Q: What does r2SCAN give for CuAgSr2F8 in P-1?
A: The bulk modulus is 49 GPa.

Task: estimate the r2SCAN result for AlMo in P4/nmm.
Answer: 4d orbital population per Mo atom (occupied states) 5.3, occupied Mo 4d band center relative to the Fermi level -2.22 eV, 3p orbital population per Al atom (occupied states) 2.1 and occupied Al 3p band center relative to the Fermi level -3.43 eV

Task: estimate the r²SCAN+U result for VSnMgF6 in P-31c.
Answer: formation energy -3.02 eV per atom

Task: estimate the r2SCAN result for AlLu3O6 in Cmc2_1.
Answer: energy separation ΔE to the next valence band 0.00 eV

Q: What does r2SCAN give for Ga3Zn2Ag3 in P-1?
A: The zinc electric field gradient (Vzz) is 3.74 ×10²¹ V/m², the Zn quadrupolar asymmetry parameter ηQ is 0.21, the magnitude of the Zn quadrupole coupling constant is 11.0 MHz and the position of the highest-frequency peak in the zinc NQR spectrum is 3.28 MHz.

Q: What does r²SCAN+rVV10 give for TiK2P2 in Ibam?
A: The bulk-to-shear modulus ratio is 2.67, the P-wave velocity VP is 4.47 km s⁻¹, the transverse acoustic velocity is 2.23 km s⁻¹, the mean acoustic wave velocity is 2.50 km s⁻¹, the Debye temp. is 243 K and the κph,min is 0.53 W/m-K.

Q: What does r2SCAN give for InPt2Mg3 in Fd-3m?
A: The shear modulus is 33.1 GPa, the modulus of elasticity in tension is 88.8 GPa, the Poisson's coefficient ν is 0.34, the density is 8.46 g/cm3, the bulk modulus is 93.7 GPa and the universal anisotropy index A^U is 0.49.

Task: estimate the r²SCAN+rVV10 result for C20H24N2 in P-1.
Answer: bulk modulus 10 GPa